First-principles data

[r2SCAN+rVV10] RbZnPuTe3 (Cmcm): saturation magnetization = 0.28 T
[r2SCAN+rVV10] In6IBr5 (C2/m, monoclinic): V_zz at the I nucleus = 9.13 ×10²¹ V/m², I-site field-gradient asymmetry parameter = 0.88, size of the I NMR quadrupolar coupling C_Q = 152 MHz, highest zero-field quadrupole resonance frequency of the I nuclei = 41.0 MHz
[r2SCAN+rVV10] Pb5GeSe6 (C2/m, monoclinic): E_hull = 33 meV per atom, cohesive energy of the solid = 3.55 eV per atom, crystallographic density D_x = 7.88 g/cm^3, DFT+SOC formation energy = -0.479 eV per atom
[r²SCAN] Mo6PtGe (Pm-3): theoretical bandgap = 0.0 eV
[r2SCAN+U+rVV10] Fr2MoBr6 (Fm-3m, cubic): net magnetization = 0.2 μ_B/atom
[r²SCAN] CaYPdZn (Amm2, orthorhombic): volume-specific absorption cross-section σ_abs/V of a small sphere in H₂O (400–700 nm) = 33 μm²/μm³, volume-specific absorption cross-section σ_abs/V of a small sphere in H₂O (700–1350 nm) = 4.5 μm²/μm³
[r2SCAN+U] BaMoAsO6 (P312, trigonal): dE_g/dP = 3.6 meV/GPa, theoretical dE_g/d ln V = -0.33 eV, theoretical change in the smallest direct energy gap per unit volumetric strain = -0.71 eV, logarithmic volume derivative of the magnetic moment = 0.12, bulk modulus = 91.3 GPa
[r2SCAN+U+rVV10] CrRhCl6 (C2, monoclinic): electron effective mass parallel to the layers = 5.5 m₀, m*_DOS (electrons) = 5.8 m₀, CB effective density of states at 300 K = 3.5e+20 per cm³, energy difference from the first conduction band to the next with the same spin = 0.03 eV, energy offset to the CBM of the other spin channel = 0.04 eV, hole eff. mass = 3.4 m₀